Computed values

We ran RPBE//rev-vdW-DF2 on aluminum adlayer on NiAl(110) with mixed Al/Ni termination (0.94 nm² cell) (remark: not checked against measurements; at best metastable in rev-vdW-DF2) and found that its mean formation energy per adsorbate (14.9 per nm², against Al(s)) is -0.15 eV.

When SiCl-covered Mo(110) (1.12 nm² cell) is calculated with r²SCAN+rVV10//rev-vdW-DF2, the mean formation energy per adsorbate (3.6 per nm², against SiH4(g), HCl(g) and H2(g)) is -2.66 eV, the mean formation energy per adsorbate (5.3 per nm², against SiH4(g), HCl(g) and H2(g)) is -2.64 eV, the mean formation energy per adsorbate (7.1 per nm², against SiH4(g), HCl(g) and H2(g)) is -2.62 eV, the mean formation energy per adsorbate (8.9 per nm², against SiH4(g), HCl(g) and H2(g)) is -2.41 eV and the mean formation energy per adsorbate (10.7 per nm², against SiH4(g), HCl(g) and H2(g)) is -2.25 eV.

We ran rev-vdW-DF2 on atomic Si overlayer on the Co-Si co-terminated (110) face of CoSi₂ (1.21 nm² cell) (remark: not checked against measurements) and found that its mean formation energy per adsorbate (0.8 per nm², against SiH4(g) and H2(g)) is -0.22 eV, its mean formation energy per adsorbate (12.4 per nm², against SiH4(g) and H2(g)) is -0.36 eV and its mean formation energy per adsorbate (14.8 per nm², against SiH4(g) and H2(g)) is -0.35 eV.

When an atomic phosphorus overlayer on the Ni/Si-terminated (010) surface of NiSi (b < a < c setting) (1.16 nm² cell) is calculated with rev-vdW-DF2 (remark: not checked against measurements), the mean formation energy per adsorbate (14.7 per nm², against PH3(g) and H2(g)) is -0.62 eV.

We ran r²SCAN+rVV10//rev-vdW-DF2 on CH₃CH(CH₃)O/Al₃Ti(110) adlayer system with Al termination (1.4 nm² cell) (remark: not checked against measurements; the surface itself rearranges; may be far too high, as forms that rebuild the surface were set aside) and found that its mean formation energy per adsorbate (6.4 per nm², against CH4(g), H2O(g) and H2(g)) is 1.57 eV.

We ran r²SCAN+rVV10//rev-vdW-DF2 on adsorbed Al(CH₃) on the Al/Rh-terminated (110) surface of RhAl (1.01 nm² cell) (remark: not checked against measurements; at best metastable in rev-vdW-DF2; a forced packing, past saturation) and found that its mean formation energy per adsorbate (10.9 per nm², against Al(s), CH4(g) and H2(g)) is -0.01 eV and its mean formation energy per adsorbate (11.9 per nm², against Al(s), CH4(g) and H2(g)) is 0.33 eV.

We ran r²SCAN+rVV10//rev-vdW-DF2 on an adlayer of hfac on Ru(0001) (1.59 nm² cell, hfac: hexafluoroacetylacetonate) (remark: not checked against measurements; a forced packing, past saturation) and found that its mean formation energy per adsorbate (3.8 per nm², against H2O(g), CH4(g), HF(g) and H2(g)) is 9.50 eV and its mean formation energy per adsorbate (4.4 per nm², against H2O(g), CH4(g), HF(g) and H2(g)) is 10.12 eV.

When an adlayer of atomic C on Si-terminated IrSi(011) (axes b < a < c) (1.57 nm² cell) is calculated with optB88-vdW//rev-vdW-DF2 (remark: not checked against measurements), the mean formation energy per adsorbate (0.6 per nm², against CH4(g) and H2(g)) is 2.97 eV and the mean formation energy per adsorbate (2.5 per nm², against CH4(g) and H2(g)) is 2.86 eV.

When self-adsorbed atomic Ir on Ir(211) (1.09 nm² cell) is calculated with r²SCAN+rVV10//rev-vdW-DF2 (remark: not checked against measurements; lies above a mixture of thinner and denser layers in rev-vdW-DF2), the mean formation energy per adsorbate (3.7 per nm², against Ir(s)) is 0.17 eV, the mean formation energy per adsorbate (9.1 per nm², against Ir(s)) is 0.10 eV, the mean formation energy per adsorbate (12.8 per nm², against Ir(s)) is 0.09 eV and the mean formation energy per adsorbate (14.6 per nm², against Ir(s)) is 0.07 eV.

We ran r²SCAN+rVV10//rev-vdW-DF2 on an adlayer of Me-amd on Ni(111) (0.85 nm² cell, Me-amd: N,N'-dimethylacetamidinate) (remark: not checked against measurements; at best metastable in rev-vdW-DF2; a forced packing, past saturation) and found that its mean formation energy per adsorbate (4.7 per nm², against CH4(g), NH3(g) and H2(g)) is 4.61 eV.

When atomic O overlayer on the Al-Ir co-terminated (110) face of IrAl (1.02 nm² cell) is calculated with rev-vdW-DF2 (remark: not checked against measurements), the mean formation energy per adsorbate (1.0 per nm², against O2(g)) is -2.80 eV, the mean formation energy per adsorbate (3.9 per nm², against O2(g)) is -3.05 eV, the mean formation energy per adsorbate (5.9 per nm², against O2(g)) is -3.02 eV and the mean formation energy per adsorbate (7.8 per nm², against O2(g)) is -3.01 eV.

When atomic fluorine adsorbed as a layer on Si-terminated Mo₃Si(110) (1.35 nm² cell) is calculated with RPBE//rev-vdW-DF2 (remark: not checked against measurements; the surface itself rearranges), the mean formation energy per adsorbate (8.9 per nm², against F2(g)) is -3.44 eV, the mean formation energy per adsorbate (11.8 per nm², against F2(g)) is -3.35 eV and the mean formation energy per adsorbate (14.8 per nm², against F2(g)) is -3.26 eV.

When a layer of P adatoms on Si-terminated RhSi (011) (MnP-type, axes b < a < c) (1.58 nm² cell) is calculated with optB88-vdW//rev-vdW-DF2 (remark: not checked against measurements; lies above a mixture of thinner and denser layers in rev-vdW-DF2), the mean formation energy per adsorbate (5.1 per nm², against PH3(g) and H2(g)) is -0.68 eV.

We ran optB88-vdW//rev-vdW-DF2 on an adlayer of OH on Si-terminated tetragonal MoSi2(112) (1.24 nm² cell) (remark: not checked against measurements) and found that its mean formation energy per adsorbate (0.8 per nm², against H2O(g) and H2(g)) is -1.40 eV, its mean formation energy per adsorbate (3.2 per nm², against H2O(g) and H2(g)) is -1.35 eV and its mean formation energy per adsorbate (4.8 per nm², against H2O(g) and H2(g)) is -1.32 eV.

When cyclopentadienyl adsorbates on cobalt (0001) (1.33 nm² cell) is calculated with optB88-vdW//rev-vdW-DF2 (remark: not checked against measurements), the mean formation energy per adsorbate (0.8 per nm², against CH4(g) and H2(g)) is 4.37 eV, the mean formation energy per adsorbate (1.5 per nm², against CH4(g) and H2(g)) is 4.43 eV, the mean formation energy per adsorbate (2.3 per nm², against CH4(g) and H2(g)) is 4.48 eV and the mean formation energy per adsorbate (3.0 per nm², against CH4(g) and H2(g)) is 4.57 eV.

We ran optB88-vdW//rev-vdW-DF2 on an adlayer of NbCp on Si-terminated NbSi2(10-12) (1.53 nm² cell) (remark: not checked against measurements) and found that its mean formation energy per adsorbate (0.7 per nm², against Nb(s), CH4(g) and H2(g)) is 3.32 eV and its mean formation energy per adsorbate (1.3 per nm², against Nb(s), CH4(g) and H2(g)) is 3.37 eV.

We ran r²SCAN+rVV10//rev-vdW-DF2 on I/ε-TaN(101̄1) (atomic adlayer, N-terminated substrate) (1.12 nm² cell) (remark: not checked against measurements) and found that its mean formation energy per adsorbate (0.9 per nm², against I2(g)) is -2.94 eV, its mean formation energy per adsorbate (1.8 per nm², against I2(g)) is -2.98 eV, its mean formation energy per adsorbate (2.7 per nm², against I2(g)) is -2.97 eV, its mean formation energy per adsorbate (3.6 per nm², against I2(g)) is -2.98 eV, its mean formation energy per adsorbate (4.5 per nm², against I2(g)) is -2.64 eV and its mean formation energy per adsorbate (5.4 per nm², against I2(g)) is -2.42 eV.

When an adlayer of atomic P on Al-terminated θ-CuAl2(001) (1.46 nm² cell) is calculated with RPBE//rev-vdW-DF2 (remark: not checked against measurements; the surface itself rearranges; at best metastable in rev-vdW-DF2; may be far too high, as forms that rebuild the surface were set aside), the mean formation energy per adsorbate (14.4 per nm², against PH3(g) and H2(g)) is -0.03 eV.

When an adlayer of Cp on Mo/N-terminated β-Mo2N(001) (1.62 nm² cell) is calculated with r²SCAN+rVV10//rev-vdW-DF2 (remark: not checked against measurements), the mean formation energy per adsorbate (0.6 per nm², against CH4(g) and H2(g)) is 4.39 eV, the mean formation energy per adsorbate (1.2 per nm², against CH4(g) and H2(g)) is 4.39 eV, the mean formation energy per adsorbate (1.9 per nm², against CH4(g) and H2(g)) is 4.40 eV, the mean formation energy per adsorbate (2.5 per nm², against CH4(g) and H2(g)) is 4.57 eV, the mean formation energy per adsorbate (3.1 per nm², against CH4(g) and H2(g)) is 4.72 eV and the mean formation energy per adsorbate (3.7 per nm², against CH4(g) and H2(g)) is 4.84 eV.

When atomic O overlayer on the Al-Co co-terminated (110) face of CoAl (0.91 nm² cell) is calculated with r²SCAN+rVV10//rev-vdW-DF2 (remark: not checked against measurements; the slab's lower magnetic state isn't used), the mean formation energy per adsorbate (1.1 per nm², against O2(g)) is -3.32 eV.

We ran rev-vdW-DF2 on adsorbed atomic silicon on Si-terminated Mo₅Si₃(110) (1.01 nm² cell) (remark: not checked against measurements; lies above a mixture of thinner and denser layers in rev-vdW-DF2) and found that its mean formation energy per adsorbate (9.9 per nm², against SiH4(g) and H2(g)) is -0.24 eV.

We ran optB88-vdW//rev-vdW-DF2 on an adlayer of CH3O on Al-terminated γ-TiAl(110) (1.37 nm² cell) (remark: not checked against measurements; at best metastable in rev-vdW-DF2; may be far too high, as forms that rebuild the surface were set aside) and found that its mean formation energy per adsorbate (17.5 per nm², against CH4(g), H2O(g) and H2(g)) is 1.33 eV.

When an adlayer of atomic F on Rh(111) (1.01 nm² cell) is calculated with optB88-vdW//rev-vdW-DF2, the mean formation energy per adsorbate (1.0 per nm², against F2(g)) is -2.63 eV, the mean formation energy per adsorbate (4.0 per nm², against F2(g)) is -2.63 eV, the mean formation energy per adsorbate (6.0 per nm², against F2(g)) is -2.59 eV, the mean formation energy per adsorbate (7.9 per nm², against F2(g)) is -2.54 eV, the mean formation energy per adsorbate (9.9 per nm², against F2(g)) is -2.44 eV and the mean formation energy per adsorbate (11.9 per nm², against F2(g)) is -2.35 eV.

We ran RPBE//rev-vdW-DF2 on an adlayer of TiCp on Si-terminated TiSi(210) (axes b < c < a) (1.95 nm² cell) (remark: not checked against measurements; at best metastable in rev-vdW-DF2) and found that its mean formation energy per adsorbate (4.6 per nm², against Ti(s), CH4(g) and H2(g)) is 6.40 eV.